Simulation summary

Compound & Symmetry & Case & Theory & Remark & Result & experimental value \\
\hline
La$_{4}$SnSe$_{3}$(1 0 0) surface & No. 139 & 15.4 Å film & DFT-HSE06 & doubtful: it includes the strain energy of another functional's geometry & surface formation energy 0.52 J/m² & - \\
CaPdCuGa$_{2}$ & No. 119 & - & DFT-PBEsol & without LO-TO splitting & highest phonon wavenumber at q = 0 (without LO–TO splitting) 230 cm⁻¹ & - \\
SrZnSb2 & I4/mmm & - & DFT-HSE06 & - & calculated energy of the lowest unoccupied state relative to the highest occupied state 0.000 eV & - \\
Zr$_{4}$HfTaMo$_{2}$C$_{8}$ & No. 12 & - & DFT (LDA) & - & mean density of states in a window of roughly ±0.4 eV centred on E$_{F}$ 0.346 states/eV per atom & - \\
TaRu$_{5}$ & No. 15 & neutral Ru-on-Ta antisite defect ($\mathrm{Ru_{Ta}}$), 36-atom cell, Ru-rich & AM05 & doubtful: it includes the strain energy of another functional's geometry & E$_{form}$ 0.65 eV & - \\
Co3Cu3S8 & R-3m & - & DFT-r2SCAN & - & mean density of states in a window of roughly ±0.4 eV centred on E$_{F}$ 0.513 states/eV per atom & - \\
1T-ZrTe2 & P-3m1 & Ti substituting for Zr, 25% Ti & HSE06+D3(BJ) & - & mean density of states in a window of roughly ±0.4 eV centred on E$_{F}$ 0.202 states/eV per atom & - \\
Au$_{4}$Cu(1 0 0) surface & No. 87 & 12.8 Å film & DFT-PBEsol & - & surface formation energy 1.42 J/m² & Cu0.2Au0.8 (alloy): mean surface energy = 1.14 J/m² (1123 K) \\
TiMoGa & No. 107 & Zn atom occupying a Ga lattice site ($\mathrm{Zn_{Ga}}$), 1 in 9 & SevenNet-l3i5 (machine-learned potential) & doubtful: it relaxed to a cell whose proportions differ from the given one's by over 8% & ΔE$_{sub}$ 0.57 eV & - \\
CaC$_{2}$N$_{2}$S$_{2}$ & No. 2 & Pb atom occupying a Ca lattice site ($\mathrm{Pb_{Ca}}$), 1 in 6 & DFT-r2SCAN & - & calculated largest spacing between adjacent energy levels near the Fermi level 3.449 eV; calculated energy of the lowest unoccupied state relative to the highest occupied state 3.449 eV & - \\
KAgF4 & I4/mcm & neutral K vacancy, 24-atom cell, from the pure elements & PBEsol+D3(BJ) & doubtful: it includes the strain energy of another functional's geometry & E$_{form}$ 7.18 eV & - \\
BaZnO2 & Pna21 & (100) surface, 9.5 Å film & HISS & - & ionisation energy 3.94 eV & - \\
W$_{2}$Mo$_{2}$S$_{5}$Te$_{3}$ & No. 6 & neutral W-on-Mo antisite defect ($\mathrm{W_{Mo}}$) (next to 4 S and 2 Te), 24-atom cell, from the pure elements & PET-OMat-S (machine-learned potential) & doubtful: it includes the strain energy of another functional's geometry & E$_{form}$ 0.36 eV & - \\
Mg$_{2}$HgZn$_{2}$Se$_{5}$(11-20) surface & No. 160 & 8.3 Å film & DFT-PBEsol & - & calculated minimum vertical band gap 1.655 eV & - \\
PdBr$_{3}$ & No. 12 & two-dimensional crystal, 1 layer & optB88-vdW & doubtful & enthalpy of formation -0.46 eV atom⁻¹ & - \\
Sc$_{4}$CNO$_{2}$(1 0 0) surface & No. 139 & 11.2 Å film & HISS & doubtful: it includes the strain energy of another functional's geometry & surface formation energy 1.21 J/m² & - \\
Nb5Au2 & I4/mmm & neutral Nb vacancy (next to 14 Nb), 35-atom cell, Nb-rich & DFT-PBEsol & - & E$_{form}$ 4.11 eV & - \\
MgZn3Te4 & Amm2 & Cu substituting for Zn (site 2 of 2), 1 in 12 & DFT-PBEsol & - & ΔE$_{sub}$ 1.22 eV & - \\
Rh$_{4}$CuAl$_{5}$(1 0 1) surface & No. 123 & 11.6 Å film & DFT-HSE06 & - & work function φ 3.77 eV & - \\
La$_{2}$RhSe(11-20) surface & No. 166 & 4.1 Å film & HSEsol+SOC & - & mean density of states in a window of roughly ±0.2 eV centred on E$_{F}$ 0.472 states/eV per atom & - \\
VPt$_{2}$S$_{3}$Se$_{3}$ & No. 8 & two-dimensional crystal, 1 layer & rev-vdW-DF2 & - & enthalpy of formation -0.43 eV atom⁻¹ & - \\
SbTe & No. 164 & - & r2SCAN+rVV10 & - & calculated energy of the lowest unoccupied state relative to the highest occupied state 0.000 eV & - \\
Pb₂SnHgTe₄ & P2/m & - & DFT-PBEsol & - & mean density of states in a window of roughly ±0.4 eV centred on E$_{F}$ 0.310 states/eV per atom & - \\
Sc$_{4}$NiCu$_{3}$(1 1 0) surface & No. 123 & 4.5 Å film & DFT-r2SCAN & - & mean nearest-neighbour distance 2.537 Å; distance between the top and bottom atomic planes of the slab 2.401 Å; min. internuclear distance 2.475 Å & - \\
CoNi$_{2}$InSb(11-20) surface & No. 187 & 8.2 Å film & DFT-PBEsol & - & work function φ 4.58 eV & - \\
CuGe$_{2}$As$_{3}$ & No. 8 & Se atom occupying an As lattice site ($\mathrm{Se_{As}}$) (next to 2 Cu and 2 Ge), 1 in 15 & DFT (LDA) & - & mean density of states in a window of roughly ±0.4 eV centred on E$_{F}$ 0.181 states/eV per atom & - \\
CaAg$_{2}$GeF$_{8}$ & No. 65 & neutral F vacancy ($\mathrm{V_{F}}$) (3-fold site), 24-atom cell & DFT-r2SCAN & - & M$_{tot}$ per cell 1 Bohr magnetons; maximum spin magnetic moment on a single atom 0.105 Bohr magnetons & - \\
V$_{3}$P & No. 223 & Se atom occupying a P lattice site ($\mathrm{Se_{P}}$), 1 in 8 & r2SCAN+SOC & - & ΔE$_{sub}$ 1.45 eV & - \\
KFeMo$_{2}$O$_{8}$(10-10) surface & No. 164 & 4.9 Å film & DFT-PBEsol & doubtful & surface formation energy 1.75 J/m² & - \\
Rb2N3I & P4/mbm & (100) surface, 15.5 Å film & DFT-HSE06 & - & calculated minimum vertical band gap 4.914 eV & - \\
6H-ZnS & No. 186 & Be atom occupying a Zn lattice site ($\mathrm{Be_{Zn}}$) (site 2 of 3), 1 in 18 & DFT-r2SCAN & - & ΔE$_{sub}$ -0.31 eV & - \\
Ca$_{2}$CoPt$_{3}$Si$_{4}$ & No. 115 & neutral Co-on-Pt antisite defect ($\mathrm{Co_{Pt}}$) (5-fold site), 30-atom cell & SOGGA & - & mean density of states in a window of roughly ±0.4 eV centred on E$_{F}$ 0.528 states/eV per atom; spin polarisation near the Fermi level 3.16 %; maximum spin magnetic moment on a single atom 0.587 Bohr magnetons & - \\